Computed values

intermetallic MgHg2 (#62)
functional: DFT-r2SCAN
net moment: 0.00 μB per atom

Mg5ZnAs4 (C2)
functional: r2SCAN+rVV10
net moment: 0.00 μB per atom